{"compound": "Ga2AlK3O6", "space_group": "No. 12", "method": "r²SCAN", "shear modulus (Hill average) [GPa]": 72.51, "Young's modulus (Hill average) [GPa]": 183.4, "Poisson's ratio (Hill average)": 0.265, "longitudinal speed of sound in a polycrystal [km/s]": 7.120, "transverse speed of sound in a polycrystal [km/s]": 4.028}